Formula  Case  Method  Remark  Result
reaction ScBr* + H* → Sc* + HBr* on Sc/Si-terminated ScSi(010) (axes c < a < b)  -  optB88-vdW//rev-vdW-DF2  this method puts whole depositions too far uphill  reaction energy relative to isolated adsorbed species, without coadsorbate interactions 3.18 eV
reaction Ti(CH3NCH2)(N(CH3)2)2(Cp)* → Ti(N(CH3)2)2(Cp)* + CH3NCH2* on Si/Ti-terminated C54-TiSi2(131) (axes a < b < c)  -  RPBE//rev-vdW-DF2  this method puts whole depositions too far uphill; a bond is so stretched that an adsorbate may be little more than its pieces  reaction energy relative to isolated adsorbed species, without coadsorbate interactions -1.84 eV
elementary step N(CH$_3$)$_3$* → CH$_3$N(CH$_2$)CH$_3$* + H* on D0₂₃-type ZrAl$_3$(110) with Al termination  -  optB88-vdW//rev-vdW-DF2  not checked against measurements  reaction energy relative to isolated adsorbed species, without coadsorbate interactions -0.21 eV
the reaction CHCCH* → CHC* + CH* on Rh(100)  -  rev-vdW-DF2  not checked against measurements  reaction energy relative to isolated adsorbed species, without coadsorbate interactions -0.73 eV
Ru(CH$_3$CH(CH$_2$)CH$_3$)Cl$_3$* → Ru(CH$_3$C(CH$_2$)CH$_3$)Cl$_3$* + H* on the Al/Ru-terminated RuAl(110) surface  -  rev-vdW-DF2  this method puts whole depositions too far uphill  reaction energy relative to isolated adsorbed species, without coadsorbate interactions -0.17 eV
decomposition of surface-bound CH$_3$CH$_2$CH$_2$CH$_2$ to surface-bound CH$_3$CH$_2$CH$_2$CH and hydrogen adatom on Ir(100)  -  rev-vdW-DF2  not checked against measurements  reaction energy relative to isolated adsorbed species, without coadsorbate interactions -0.42 eV
(CH$_3$)$_3$CNH$_2$(a) → (CH$_3$)$_3$CNH(a) + H(a) on HfN(100)-Hf/N  -  r2SCAN+rVV10//rev-vdW-DF2  not checked against measurements  reaction energy relative to isolated adsorbed species, without coadsorbate interactions -0.73 eV
the reaction Mo(NH2)(HI)I2* → Mo(NH2)I2* + HI* on Mo/N-terminated β-Mo2N(001)  -  optB88-vdW//rev-vdW-DF2  this method puts whole depositions too far uphill; close to its periodic image, so may depend on the cell's size; the program warned about an electronic state  reaction energy relative to isolated adsorbed species, without coadsorbate interactions -0.30 eV
pristine monoclinic ZrO$_2$(-111)  etch step *OH + *OH → *O + H2O(g) (H2O forming from OH and a neighbouring OH; once the site has reacted with 2 HCl), 1.33 nm² supercell  HSE06-D3(BJ)//r2SCAN+rVV10  not checked against measurements; the initial surface may have a lower form  reaction energy including product desorption 2.88 eV; reaction energy with the products still adsorbed 0.98 eV
α-AlF$_3$(01-12) at the hexacoordinated surface site  ligand transfer F* + TiCl4 → Cl* + TiFCl3, which hands Cl to a top Al atom (originally bonded to 6 F; already with 2 Cl in place of as many F), 1.92 nm² supercell  ωB97M-V//r2SCAN+rVV10  not checked against measurements; the ligand ends on another atom  ΔE$_{rxn}$ (separated reactants → separated products) 0.08 eV
CO$_2$* → CO* + O* on a RuSi(110) slab (CsCl type, Ru/Si-terminated) with a preadsorbed O coverage of 12.3 nm⁻²  supercell area of 0.97 nm²  optB88-vdW//rev-vdW-DF2  not checked against measurements; the surface itself rearranges; the layer rearranges into a lower form than its reference; the layer rearranges into a higher form than its reference, and a lower one may exist; the layer has a lower arrangement that the search missed; the search may have missed a lower arrangement of the layer; may include a further rebuilding of the surface  reaction energy relative to isolated adsorbed species, without coadsorbate interactions -0.43 eV
a-SiOC (9 at.% C, H-free, Si$_{42}$C$_{10}$O$_{64}$ supercell)  reaction Si-O + H2S → Si-SH + H-O of one molecule with one Si-O bond, arithmetic mean across 3 typical bonds  r2SCAN+rVV10  this method missed its lab check on reaction energies; the glass is a bond-switching model  energy of the product minus that of the free molecule plus the empty glass 1.54 eV
non-crystalline SiOCN with 11 atom % H (represented by Si$_{40}$O$_{40}$N$_{18}$C$_{10}$H$_{14}$)  reaction Si-O + H2S → Si-SH + H-O of one molecule with one Si-O bond, at one 1.68 Å bond picked for a low product, with the attacked Si bonded to 2 O, 1 N and 1 C, and the leaving O to 2 Si at an angle of 153° to the bond  r2SCAN+rVV10  this method missed its lab check on reaction energies; the glass is a bond-switching model  energy of the product minus that of the free molecule plus the empty glass -0.25 eV
hydrogenated amorphous SiCN with 21 atomic percent hydrogen (simulated as Si$_{46}$N$_{32}$C$_{26}$H$_{28}$)  reaction Si-C + HCl → Si-Cl + H-C of one molecule with one Si-C bond, at one 1.96 Å bond picked for a low transition state and as typical, with the attacked Si bonded to 2 N and 2 C, and the leaving C to 1 H and 3 Si at angles of 106°, 114° and 120° to the bond  r2SCAN on r2SCAN+rVV10 geometries  the same calculation in r2SCAN+rVV10 missed its lab check on reaction energies; the glass is a bond-switching model; this glass's gap and easiest reactions may be those of defects  energy of the product minus that of the free molecule plus the empty glass -1.02 eV
Si(111) with one F bonded to every outermost Si atom  etch step (*Si)2SiF2 + Cl(g) → (*Si)SiClF2 + *Si• (Cl• breaking the Si-Si back bond; once the site has reacted with 1 F2), 1.15 nm² supercell  HSE06-D3(BJ)//r2SCAN+rVV10  not checked against measurements; an adsorbed atom starts beneath the surface; its electronic state is in doubt; without the halogen atom's spin-orbit coupling  reaction energy from the separated reactants to the product -2.26 eV
CHC(O)O* dissociation into CO$_2$* and CH* on Pt(111)  -  RPBE//rev-vdW-DF2  not checked against measurements  reaction energy relative to isolated adsorbed species, without coadsorbate interactions -1.43 eV
surface step H$_2$O* + I* → HI* + OH* on the Al/Cu-terminated (001) surface of η2-CuAl, indexed with b < c < a  -  rev-vdW-DF2  not checked against measurements  reaction energy relative to isolated adsorbed species, without coadsorbate interactions 0.85 eV
HI* → H* + I* bond scission on Si-terminated TaSi$_2$ (10-12) pre-covered with 7.9 Si nm⁻²  supercell area of 1.53 nm²  r2SCAN+rVV10//rev-vdW-DF2  not checked against measurements; the surface itself rearranges  reaction energy relative to isolated adsorbed species, without coadsorbate interactions -1.23 eV
otherwise H-terminated diamond(001)-(2×1) surface  reaction SiH2(g) → SiH2* (addition to dangling bonds; one Si atom bonds to the bare site) at a bare C atom, neighbouring C capped by H, 1.01 nm² simulation cell  ωB97M-V//r2SCAN+rVV10 with a CCSD(T) cluster correction  not checked against measurements; a structure isn't fully relaxed  reaction energy relative to the separated reactants -2.95 eV
Si0.5Ge0.5(100)-(2×1), with one F on each dimer atom  etch step (*Ge)(*GeF)(*Si)SiF + F(g) → (*Ge)(*GeF)SiF2 + *Si• (F• breaking the Si-Si back bond), at a site where one Si atom starts bonded to F at 1.59, Si at 2.36, Ge at 2.39, Ge at 2.47 Å, 1.22 nm² cell  RPBE//r2SCAN+rVV10  not checked against measurements; a structure isn't fully relaxed; its electronic state is in doubt; one random arrangement of the alloy  reaction energy from the separated reactants to the product -3.48 eV
dmap* + HCOOH* → Hdmap* + HCOO* on Cu(111)  Hdmap: 1-dimethylamino-2-propanol, dmap: 1-dimethylamino-2-propoxide  rev-vdW-DF2  not checked against measurements  reaction energy relative to isolated adsorbed species, without coadsorbate interactions -0.07 eV
otherwise clean GaSb(110)  reaction CH3* → CH2* + H* (decomposition of an adsorbed fragment; the group's H moves to a surface Ga atom that is two bonds from its site, and its C atom bonds to a surface Sb atom that is bonded to its site) at two bonded surface atoms (Ga-CH3 and Sb-H), 1.58 nm² cell  r2SCAN+rVV10  not checked against measurements  net energy change on reaction, ΔE 1.22 eV
H$_2$O* → OH* + H* on ethylbenzene-precovered Mo(110) (1.7 molecules/nm²)  1.75 nm² cell, PhEt: ethylbenzene  RPBE//rev-vdW-DF2  not checked against measurements; the search may have missed a lower arrangement of the layer  reaction energy relative to isolated adsorbed species, without coadsorbate interactions -1.02 eV
MoSi$_2$(110) surface step SiH$_2$Br$_2$(a) → SiH$_2$Br(a) + Br(a) (tetragonal phase, Mo/Si-terminated)  -  RPBE//rev-vdW-DF2  not checked against measurements  reaction energy relative to isolated adsorbed species, without coadsorbate interactions -0.29 eV
adsorbate-free wurtzite ZnO(10-10)  ligand transfer O* + SOBr2 → O-SOBr* + Br*, which hands Br to a top Zn atom (originally bonded to 3 O), 1.34 nm² supercell  HSE06-D3(BJ)//r2SCAN+rVV10  not checked against measurements; other bonds change too  reaction energy from the separated reactants to the product -3.30 eV
ring-opening reaction of cyclo[C(CH$_3$)(NCH$_3$)N(CH$_3$)Si]* to adsorbed SiC(CH$_3$)(NCH$_3$)$_2$ over Co(0001)  -  RPBE//rev-vdW-DF2  not checked against measurements  reaction energy relative to isolated adsorbed species, without coadsorbate interactions 0.65 eV
CoCl$_2$* → CoCl* + Cl* on Co/Si-terminated CoSi(100) with 3.4 preadsorbed N(CH$_3$)$_2$ per nm²  supercell area of 1.17 nm²  r2SCAN+rVV10//rev-vdW-DF2  this method puts whole depositions too far uphill; the energy of spin polarization is rev-vdW-DF2's; the slab's lower magnetic state isn't used  reaction energy relative to isolated adsorbed species, without coadsorbate interactions -0.57 eV
reaction Al(C2H5)2(hfac)* → Al(C2H5)(hfac)* + C2H5* on Al/Cu-terminated θ-CuAl2(101)  hfac: hexafluoroacetylacetonate  optB88-vdW//rev-vdW-DF2  this method puts whole depositions too far uphill  reaction energy relative to isolated adsorbed species, without coadsorbate interactions -0.40 eV
amorphous La2Si2O7  reaction La-O + HCl → La-Cl + H-O of one molecule with one La-O bond, at one 2.16 Å bond picked for a low product, with the attacked La bonded to 6 O, and the leaving O to 3 La at angles of 127° and 138° to the bond  r2SCAN on r2SCAN+rVV10 geometries  the same calculation in r2SCAN+rVV10 missed its lab check on reaction energies; a learned potential made the glass; other bonds change too; the search is unsure in glasses with a metal; the molecule falls apart with no barrier; the attacked bond doesn't fully break  energy of the product minus that of the free molecule plus the empty glass -1.58 eV
Ge(110) with one H bonded to every outermost Ge atom  etch step (*Ge)(*GeH)GeCl2 + Cl(g) → (*GeH)GeCl3 + *Ge• (Cl• breaking the Ge-Ge back bond; once the site has reacted with 1 HCl), 1.36 nm² supercell  r2SCAN+rVV10  not checked against measurements; without the halogen atom's spin-orbit coupling  reaction energy from the separated reactants to the product -2.69 eV
the reaction HCOOH* → CHOH* + O* on Ru(0001) precovered with 11.8 F per nm²  1.02 nm² cell  optB88-vdW//rev-vdW-DF2  not checked against measurements  reaction energy relative to isolated adsorbed species, without coadsorbate interactions 1.30 eV
the reaction ZrF3* → ZrF2* + F* on Si-terminated ZrSi2(021) (axes c < a < b)  -  optB88-vdW//rev-vdW-DF2  this method puts whole depositions too far uphill  reaction energy relative to isolated adsorbed species, without coadsorbate interactions 0.35 eV